Calculated properties

crystal & symmetry & case & functional & mean electron mass [m_e] & expt. \\
\hline
WMoSe₄ & P6̄m2, hexagonal & - & GLLB-SC & 0.50 & - \\
open-framework Si (Si24) & - & uniaxial strain ∥ [010]: -3.6%, transverse dimensions constant & DFT (PBE) & 0.33 & unstrained Si (phase not stated): electron mass 0.19 m_e (smallest effective mass) \\
GeSi₂ & I4̄m2, tetragonal & -1% strain applied along the [001] axis & DFT (PBE) & 0.28 & - \\
MoSeTe & R3m & - & optB88-vdW & 0.61 & - \\